Computed values

wolframite-type GaNbO₄
functional: DFT-PBEsol
modulus of rigidity (Hill average): 78.88 GPa
Hill Young's modulus EH: 209.7 GPa
Poisson's ratio (Voigt–Reuss–Hill average): 0.329
polycrystalline longitudinal sound velocity: 7.230 km s⁻¹
polycrystalline transverse sound velocity: 3.651 km s⁻¹

Mo2RhCo in Pmmm
functional: PET-OMat-S (machine-learned potential)
modulus of rigidity (Hill average): 111.7 GPa
Hill Young's modulus EH: 291.6 GPa
Poisson's ratio (Voigt–Reuss–Hill average): 0.305
polycrystalline longitudinal sound velocity: 6.136 km s⁻¹
polycrystalline transverse sound velocity: 3.248 km s⁻¹
Debye characteristic temperature from elastic data: 449.9 K

rhombohedral Cs₄ZnSb₂ in R3̄m
functional: PET-OMAD-S (machine-learned potential)
modulus of rigidity (Hill average): 7.30 GPa
Hill Young's modulus EH: 18.08 GPa
C11: 23.38 GPa
C12: 10.87 GPa
C13: 0.34 GPa
C33: 33.68 GPa

HfNbC2 in Pmmn
functional: PET-OMAD-S (machine-learned potential)
modulus of rigidity (Hill average): 157.7 GPa
Hill Young's modulus EH: 391.7 GPa
Poisson's ratio (Voigt–Reuss–Hill average): 0.242
polycrystalline longitudinal sound velocity: 6.614 km s⁻¹
polycrystalline transverse sound velocity: 3.857 km s⁻¹
Debye characteristic temperature from elastic data: 563.1 K

rhombohedral ordered Cd₀.₇₅Zn₀.₂₅Te in R3m
functional: Stillinger-Weber (force field)
modulus of rigidity (Hill average): 20.01 GPa
Hill Young's modulus EH: 52.38 GPa
C11: 77.79 GPa
C12: 33.38 GPa
C13: 29.01 GPa
C33: 73.58 GPa

orthorhombic ZrWSi in Pnma
functional: PET-OMat-S (machine-learned potential)
modulus of rigidity (Hill average): 110.4 GPa
Hill Young's modulus EH: 275.4 GPa
Poisson's ratio (Voigt–Reuss–Hill average): 0.247
polycrystalline longitudinal sound velocity: 5.771 km s⁻¹
polycrystalline transverse sound velocity: 3.345 km s⁻¹
Debye characteristic temperature from elastic data: 429.8 K

monoclinic Y₂Se₃ in C2/m
functional: PET-OMAD-S (machine-learned potential)
modulus of rigidity (Hill average): 26.27 GPa
Hill Young's modulus EH: 64.04 GPa
Poisson's ratio (Voigt–Reuss–Hill average): 0.219
polycrystalline longitudinal sound velocity: 3.829 km s⁻¹
polycrystalline transverse sound velocity: 2.296 km s⁻¹
Debye characteristic temperature from elastic data: 250.1 K

tetragonal Sc₂HfInC in P4/mmm
functional: MACE-MPA-0 (machine-learned potential)
modulus of rigidity (Hill average): 85.12 GPa
Hill Young's modulus EH: 204.1 GPa
C11: 191.6 GPa
C12: 58.73 GPa
C13: 66.27 GPa
C33: 262.3 GPa

orthorhombic Cd₃SSeTe in Imm2
functional: Stillinger-Weber (force field)
modulus of rigidity (Hill average): 27.72 GPa
Hill Young's modulus EH: 70.26 GPa
Poisson's ratio (Voigt–Reuss–Hill average): 0.267
polycrystalline longitudinal sound velocity: 3.961 km s⁻¹
polycrystalline transverse sound velocity: 2.232 km s⁻¹
Debye characteristic temperature from elastic data: 241.6 K

tetragonal NbRuIr₂ in P4/mmm
functional: PET-MAD-S 1.6 (machine-learned potential)
modulus of rigidity (Hill average): 165.7 GPa
Hill Young's modulus EH: 411.2 GPa
C11: 413.0 GPa
C12: 202.6 GPa
C13: 181.9 GPa
C33: 419.4 GPa

tetragonal RhAlCu₆ in P4/mmm
functional: DFT-PBEsol
modulus of rigidity (Hill average): 58.86 GPa
Hill Young's modulus EH: 158.6 GPa
C11: 228.9 GPa
C12: 124.7 GPa
C13: 162.6 GPa
C33: 197.0 GPa

monoclinic K₄SiCN₄ in C2/m
functional: PET-OMat-S (machine-learned potential)
modulus of rigidity (Hill average): 11.13 GPa
Hill Young's modulus EH: 29.29 GPa
maximum phonon frequency at Γ (simulation cell): 1939 1/cm
Poisson's ratio (Voigt–Reuss–Hill average): 0.315
polycrystalline longitudinal sound velocity: 4.544 km s⁻¹
polycrystalline transverse sound velocity: 2.360 km s⁻¹

hexagonal AgTlS in P6̄m2
functional: MACE-MPA-0 (machine-learned potential)
modulus of rigidity (Hill average): 7.64 GPa
Hill Young's modulus EH: 21.48 GPa
Poisson's ratio (Voigt–Reuss–Hill average): 0.406
polycrystalline longitudinal sound velocity: 2.557 km s⁻¹
polycrystalline transverse sound velocity: 1.016 km s⁻¹
Debye characteristic temperature from elastic data: 116.1 K

tetragonal Al₂SSe₂ in I4₁md
functional: PET-OMAD-S+D3(BJ) (machine-learned potential)
modulus of rigidity (Hill average): 17.36 GPa
Hill Young's modulus EH: 43.57 GPa
total-energy difference E − E_Imm2: 56.26 meV atom⁻¹
Poisson's ratio (Voigt–Reuss–Hill average): 0.255
polycrystalline longitudinal sound velocity: 4.070 km s⁻¹
polycrystalline transverse sound velocity: 2.336 km s⁻¹

LiInZrSe3 in P21/m
functional: DFT-PBEsol
modulus of rigidity (Hill average): 20.44 GPa
Hill Young's modulus EH: 50.45 GPa
Poisson's ratio (Voigt–Reuss–Hill average): 0.234
polycrystalline longitudinal sound velocity: 3.352 km s⁻¹
polycrystalline transverse sound velocity: 1.975 km s⁻¹
Debye characteristic temperature from elastic data: 226.7 K

rhombohedral FrBaF₃ in R3c
functional: DFT-PBEsol
modulus of rigidity (Hill average): 9.61 GPa
Hill Young's modulus EH: 26.26 GPa
C11: 55.96 GPa
C12: 33.95 GPa
C13: 25.59 GPa
C33: 32.43 GPa